Simulation summary

Task: estimate the hybrid DFT (HSE06) result for Ni₂Pt (space group P3̄m1).
Answer: computed band gap 0.0 eV

Task: estimate the DFT (PBEsol) result for Sn3Pb6Si (space group R3m).
Answer: computed band gap 0.0 eV

Q: What does DFT (PBEsol) give for BaSrMg₄Ag₆ (space group P6/mmm) (+4.5% (101̄0) biaxial strain, out-of-plane dimension fixed)?
A: The density of states within about 0.4 eV of the Fermi level is 0.481 states/eV per atom and the mean in-plane stress, positive in tension is 4.457 GPa.

Task: estimate the HSE06+D3(BJ) result for As2SSe2 (space group R-3m) (+3% biaxial strain in the (0001) plane).
Answer: volume 21 Å³ per atom